Crystal & System & Functional & Remark & Bader charge of C with the core hole (hole charge included) [e] & Bader electrons gained by the adsorbate upon core-hole creation (overestimates the charge transfer) \\
\hline
clean NiAl(110) surface & C atom (in a molecule with no bond to the surface; bonded to 3 H and Pt; one of 3 alike) of intact adsorbed Pt(MeCp)Me3, adsorbate coverage of 1.08 per nm² & r²SCAN on r²SCAN+rVV10 geometries & the hole is probably overscreened in this small cell; a charge-transfer final state, so the main line may lie higher & -1.03 & 0.56 \\